Simulation summary

With HSE06, we obtain for neutral Vac_{Te} (next to 3 In) in a sheet of InSbSeTe2 (35-atom cell) (remark: doubtful) an electron affinity (EA) of 4.33 eV.
With HSE06, we obtain for a sheet of HfS2 an electron affinity (EA) of 4.87 eV.
With HSE06, we obtain for the (100) surface of Ga5N2P2As (Imm2) (5.5 Å film) an electron affinity (EA) of 4.33 eV.
With WC, we obtain for the (010) surface of BaF8Mo2 (Immm) (8.3 Å film) (remark: not the ground state) an electron affinity (EA) of 3.85 eV.
Calculations on a slab model of the (111) surface of Br6Rb2Zr (about 12 Å thick (on the ordered crystal's own axes)) with HISS yield an electron affinity (EA) of 3.06 eV.
Calculations on the (010) surface of K4O4Th (C2/m) (5.6 Å film) with r²SCAN yield an electron affinity (EA) of 1.36 eV.
Calculations on the (11-20) surface of Cu2O4ScY (P-3m1) (6.7 Å film) with PBEsol yield an electron affinity (EA) of 1.95 eV.
Calculations on the (110) surface of CoH6LiNa2 (Fm-3m) (7.4 Å film) with PBEsol yield an electron affinity (EA) of 2.77 eV.
With r2SCAN+SOC, we obtain for the (100) surface of AlGa2N2P (Imm2) (8.5 Å film) an electron affinity (EA) of 3.65 eV.
Calculations on the (11-20) surface of MgZnS2 (P3m1) (5.8 Å film) with PBEsol yield an electron affinity (EA) of 3.19 eV.
Calculations on a (010) film of CsRbTlBi (about 9 Å thick (on the ordered crystal's own axes), with Na for the outermost Rb) with r²SCAN yield an electron affinity (EA) of 1.85 eV.
With HSE06, we obtain for the (100) surface of GaI2 (C2) (8.2 Å film) an electron affinity (EA) of 3.37 eV.
With PBEsol, we obtain for Hg_{Cu} in a sheet of CuC4N2H4Cl2 (1 in 4) (remark: doubtful: the cells may be in different spin or electronic states, so their differences needn't come from the stated change) an electron affinity (EA) of 4.96 eV.
With r²SCAN, we obtain for a neutral Se vacancy (next to 3 Bi) in a sheet of BiAsSe3 (45-atom cell) an electron affinity (EA) of 4.75 eV.
With r2SCAN+D3(BJ), we obtain for an ultrathin sheet of As5P (Aem2) (1 layer) (remark: doubtful) an electron affinity (EA) of 3.80 eV.
With LDA, we obtain for the (010) surface of AgGaSTe (Cc) (4.2 Å film) an electron affinity (EA) of 3.89 eV.
With vdW-DF2, we obtain for the (11-20) surface of trigonal F6Li2Zr (7.5 Å film) an electron affinity (EA) of 3.75 eV.
With AM05, we obtain for the (010) surface of AgF2 (Pbcn) (5.3 Å film) an electron affinity (EA) of 7.10 eV.
Calculations on the (11-20) surface of La2O6PtZn (R-3) (5.7 Å film) with HISS+SOC yield an electron affinity (EA) of 4.16 eV.
Calculations on an ultrathin sheet of Br2Hg (P-3m1) (2 layers) with r2SCAN+D3(BJ) yield an electron affinity (EA) of 4.98 eV.
Calculations on neutral Vac_{Te} (site 6 of 6) in a sheet of Ga2InTe3 (36-atom cell) with HSE06 yield an electron affinity (EA) of 3.98 eV.
With HISS, we obtain for an ultrathin sheet of Br6Cu2Sn (R-3) (4 layers) an electron affinity (EA) of 5.10 eV.
Calculations on a slab model of the (10-10) surface of BiNa3Sb2Sr3 (about 14 Å thick (on the ordered crystal's own axes), with Eu for the outermost Sr) with PBEsol yield an electron affinity (EA) of 2.53 eV.
Calculations on a sheet of InSbSe (Cm) (1 layer) with PBEsol+D3(BJ) (remark: doubtful) yield an electron affinity (EA) of 3.75 eV.
With HSE12s, we obtain for the (110) surface of HLaO (F-43m) (6.0 Å film) an electron affinity (EA) of 0.89 eV.
Calculations on the (0001) surface of CdO3Pb (R-3) (10.0 Å film) with PBEsol yield an electron affinity (EA) of 6.01 eV.
Calculations on the (010) surface of BiIn3S6 (P21/m) (5.8 Å film) with PBEsol yield an electron affinity (EA) of 4.89 eV.
With HSE06+D3, we obtain for a sheet of Hf2SSe3 (Pmn21) (2 layers) (remark: doubtful) an electron affinity (EA) of 4.88 eV.
With rev-vdW-DF2, we obtain for a sheet of LuScS2Br2 (Pmm2) (2 layers) (remark: doubtful) an electron affinity (EA) of 4.75 eV.
Calculations on the (010) surface of Bi2O2Sr2Te3 (C2/m) (8.5 Å film) with HISS+SOC yield an electron affinity (EA) of 3.29 eV.
Calculations on the (100) surface of BiS3Sc (P2_1/m) (18.3 Å film) with HSE06 yield an electron affinity (EA) of 5.91 eV.
With PBEsol, we obtain for an ultrathin sheet of PtSSe (remark: doubtful) an electron affinity (EA) of 4.79 eV.